Crystal & Case & Method & Atomic-sphere magnetic moment of the OH group at t = 6.15 fs [Bohr magnetons] & Atomic-sphere magnetic moment of the OH group at t = 13.55 fs [Bohr magnetons] & Atomic-sphere magnetic moment of the OH group at t = 22.46 fs [Bohr magnetons] & Atomic-sphere magnetic moment of the OH group at t = 35.96 fs [Bohr magnetons] & Atomic-sphere magnetic moment of the OH group at t = 50.96 fs [Bohr magnetons] & Atomic-sphere magnetic moment of the OH group at t = 70.46 fs [Bohr magnetons] \\
\hline
α-cristobalite SiO2(101) with 4.9 single silanols per nm² & recoil ejection of OH from the surface, kick along the outward normal to the group OH as a whole, which has 1 O-Si bond to the surface and whose O lies 0.18 Å below the highest atom, 1.63 nm² cell at 0 K, one trajectory after a recoil of 7.357 eV & r2SCAN molecular dynamics & 0.00 & 0.00 & 0.42 & 0.63 & 0.66 & 0.72 \\